Simulation summary

| Crystal | Symmetry | Method | Remark | Result |
|---|---|---|---|---|
| CaSi2 (calcium disilicide) | I4/mmm | LDA | - | electronic density of states near the Fermi level (within about 0.2 eV) 0.396 states/eV per atom; avg. Fermi velocity vF 6.765 10⁵ m/s |
| rock-salt scandium arsenide | - | PBEsol | - | electronic density of states near the Fermi level (within about 0.2 eV) 0.138 states/eV per atom; Hill shear modulus 57.75 GPa; Young's modulus (Voigt–Reuss–Hill average) 143.6 GPa; C11 214.9 GPa; C12 32.23 GPa; C44 42.13 GPa |
| A7 antimony | - | PBE | doubtful | electronic density of states near the Fermi level (within about 0.2 eV) 0.082 states/eV per atom |
| Re1 Ta1 | P4/nmm | LDA | - | electronic density of states near the Fermi level (within about 0.2 eV) 0.651 states/eV per atom; avg. Fermi velocity vF 3.947 10⁵ m/s |